Calculated properties

Within rev-vdW-DF2, SiCH₃ adspecies on the Si termination of NbSi₂(101̄2) is found to have a net QTAIM charge on the adsorbate of -0.08 e, an adsorption-induced work function shift Δφ for a surface area of 1.53 nm² per adsorbate of -0.25 eV and a highest harmonic vibrational frequency of the adsorbate of 3024 cm-1.
Within HSE, the point defect As_O in tetragonal PbTiO₃ (No. 99) (Wyckoff 1b site, 1-fold coordinated by Ti, mean neighbour distance 1.76 Å) (remark: an unsure finite-size correction; the host's gap is unsure; not checked against measurements) is found to have a charge-state transition level (+5/+3) referenced to the VBM of 1.21 eV and a charge-state transition level (+5/+3) under the CBM of 1.94 eV.
a free-standing (0001) film of 4 cation layers cut from layered hexagonal (P63/mmc) AlN (pristine surface, indexed using lattice parameters 3.3, 3.3 and 4.1 Å) was studied in PBEsol on r²SCAN+rVV10 geometries (remark: not checked against measurements), where its surface formation energy (mean of both faces) equals 0.96 J m⁻², its E_rel (ref. bulk WZ, P63mc) equals 463.3 meV per cation, its energy of the crystal that it was cut from relative to the bulk wurtzite (P63mc) phase equals 183.6 meV per cation and its absolute electrostatic potential energy difference between the vacuum regions on either side of the slab equals 0.00 eV.
The etch step (*O)4Si + HF(g) → (*O)3SiF + *OH (HF breaking the Si-O back bond) on bare α-quartz SiO2(0001), closed by siloxane bridges (1.44 nm² cell) was studied in HSE06-D3(BJ)//r²SCAN+rVV10 (remark: not checked against measurements), where its ΔE_ads before reaction (negative if bound) equals -0.23 eV and its energy of the product relative to the separated reactants equals 1.19 eV.
the gas-phase dissociative ionization e⁻ + InMe3(py) → InMe2(py) + CH3⁺ + 2 e⁻ (py: pyridine) was studied in B2GP-PLYP-D3(BJ)//ωB97X-D3(BJ) (remark: not checked against measurements), where its Eth (thermochemical, 0 K) equals 12.55 eV.
wz-GaN:Zn,Sn with 8.33% Zn and 8.33% Sn as percentages of all cation sites (zero stress, one Ga₄₀Zn₄Sn₄N₄₈ special quasirandom structure (SQS), single-domain) was studied in GGA-PBEsol (remark: not checked against measurements), where its stiffness coefficient C11 equals 321 GPa, its stiffness coefficient C12 equals 124 GPa, its stiffness coefficient C13 equals 93 GPa, its stiffness coefficient C33 equals 347 GPa and its stiffness coefficient C44 equals 83 GPa.
Within r²SCAN-D4//ωB97X-D3(BJ), the gas-phase dissociative ionization e⁻ + YCl2(SMe) → YCl2⁺ + SMe + 2 e⁻ (remark: not checked against measurements) is found to have an Eth (thermochemical, 0 K) of 10.22 eV.
Within DFT-LDA, rutile TiO2 with 2 Ga for Ti and 1 O vacancy in 24 formula units (lowest arrangement found, stress-free, space group Amm2, the ideal rutile cell's axes a ≤ b) (remark: not checked against measurements; the cell is polar, so this may be a frozen ferroelectric's response; undoped rutile TiO2 comes out much too soft; includes local shifts around the defects) is found to have a formal-charge ionic polarization of 1.2 μC cm⁻².
Within ωB97M-V//ωB97X-D3(BJ), the gas-phase dissociation SiF3(NHMe)⁻ → SiF2(NHMe) + F⁻ (remark: not checked against measurements; the ion is at best metastable; a dipole-bound anion wouldn't show in this basis) is found to have a ΔE_diss(0 K) of 2.86 eV.
an interstitial O2 molecule in amorphous InGaZnO4 of low density (5.24 g/cm³) (charge 0, as a triplet O2 molecule, with O bonded to no metal, and O bonded to no metal) was studied in r²SCAN (remark: a learned potential made the glass), where its internuclear separation of the bonded O–O pair equals 1.207 Å, its highest harmonic frequency from a partial Hessian of the defect atoms only equals 1573 cm-1 and its average Bader charge of those O atoms equals -0.03 e.
Within LAK + Boltzmann transport, Al-terminated C15 Al2Y(100) with a flat, clean surface (primitive surface cell) (remark: the same calculation in r2SCAN missed its lab check on pure metals) is found to have a drift-momentum loss fraction 1 − p on electron scattering (specular = 0) of 0.394, a resistivity size-effect coefficient per surface, Δρ × t, thick-film limit, average over current directions of 12.59 μΩ cm nm, a thickness times the resistivity added by one surface of a thick film, for current along whichever of two perpendicular surface axes is less resistive of 11.25 μΩ cm nm, a size-effect resistivity increment times thickness for each surface of a thick film, current parallel to the more resistive of two mutually perpendicular surface axes of 13.93 μΩ cm nm, a diffuse scattering fraction 1 - p before relaxation (0 for specular scattering) of 0.403 and a dρ/d(1/t) per surface in the thick-film limit for specularity parameter p = 0 of 31.97 μΩ cm nm.
an O vacancy in amorphous In-Ga-Zn oxide (In:Ga:Zn = 2:1:3) (mean over sites) was studied in HISS (remark: a learned potential made the glass; not checked against measurements; leaves out sites that trap nothing, so probably too deep for the whole film; some of its traps are shallow in r2SCAN, and may ionise in a larger cell), where its charge-state transition level (+2/0) under the CBM equals 0.02 eV, its thermodynamic transition level ε(+2/0) measured downwards from the CBM, after any downhill hop in each charge state equals -0.25 eV and its ε(+2/0) referenced downward from E_CBM, both charge states constrained to one site equals 0.24 eV.